Computed values

At the rev-vdW-DF2 level, CH3CH2CH2N(CH3)CH3 adsorbed on the Al/Cu-terminated (101) surface of θ-CuAl2 shows a d(N_ads–Al_surf), shortest of 2.16 Å, a largest C-C bond length inside the adsorbate of 1.53 Å and a d_max(C-N) within the adsorbate of 1.50 Å.
At the rev-vdW-DF2 level, CH3N* on Al-terminated NiAl(100) shows a d(N_ads–Al_surf), shortest of 1.92 Å, an intramolecular C–H bond length of the adsorbed species of 1.10 Å and an intramolecular C–N bond length of the adsorbed species of 1.48 Å.